Crystal; Space group; System; Functional; Room-temperature resistivity [μΩ·cm]
Y4Sn2N (yttrium tin nitride); I4/mmm; -; DFT (r2SCAN); 143.0
Co2HfSi2 (cobalt hafnium silicide); I4/mmm; -; DFT (PBEsol); 12.5
WMoGe2Si2; Amm2; -; DFT (PBEsol); 18.4
Mo-Ru-Ni compound MoRu2Ni; P-6m2; P = 3 GPa; DFT (r2SCAN); 27.5
La-Pt-Zn-Al compound LaPtZnAl2; I4mm; constrained to the SrPtZnAl2 lattice; DFT (PBEsol); 25.3
Ir-Ru compound IrRu3; Cmmm; -; DFT (r2SCAN); 7.7
TaTi2Al4; I4/mmm; -; DFT (PBEsol); 37.6
Os-Pt compound OsPt2; P-3m1; -; DFT (r2SCAN); 13.2
Ca2Pt3Si (calcium platinum silicide); R-3m; -; DFT (PBEsol); 20.7
W-Ag-Rh compound W2AgRh; Pmm2; constrained to the W2IrRh lattice; DFT (r2SCAN); 22.5
Y2CoGa3; Cm; -; DFT (PBEsol); 61.6
Sr-La-Ag-Cu compound SrLaAgCu; F-43m; constrained to the CaLaAgCu lattice; DFT (r2SCAN); 28.2